Formula, Symmetry, Method, Energy of mixing from InAlPSb and InGaPSb in the Cm structure [meV/atom]
monoclinic In2AlGaP2Sb2, "Cm, No. 8", LDA, -6.757